DFT results

Calculations on a Cr atom (bonded to 6 C, and to 3 Ru of the surface) of intact adsorbed Cr(CO)6 on clean Ru(0001) (0.99 nm⁻² coverage) with r2SCAN+rVV10 (remark: at best metastable, as a reacted form is lower) yield a smallest bond length d(Cr–C) of 1.89 Å, a length of the longest chromium–carbon bond of 1.98 Å, a Cr–Ru bond length to the surface of 2.77 Å and a vertical distance above the highest heavy atom of the adsorbate-free surface of 2.4 Å.